Computed values

## Ga4Zn2Ca (C2/m)
DFT-r2SCAN results
field gradient Vzz (Ca): -0.48 ×10²¹ V/m²
field gradient's asymmetry (Ca): 0.52
quadrupole coupling size (Ca): 0.478 MHz
highest NQR line (Ca): 0.099 MHz
field gradient Vzz (Zn): -6.09 ×10²¹ V/m²
field gradient's asymmetry (Zn): 0.42